First-principles data

Within r²SCAN+rVV10, a top Pd atom (originally bonded to 4 Cl) carrying 2 CO on (110) face of alpha-PdCl2 (cell area 1.55 nm²) (remark: a state may be metastable) is found to have a Bader charge of the Pd atom of 0.78 e, a combined Bader charge of the ligands of 0.18 e, a distance the Pd atom is displaced outwards of 1.40 Å, a minimum Pd-surface bond length of 2.35 Å and a number of surface bonds retained by the Pd atom of 2.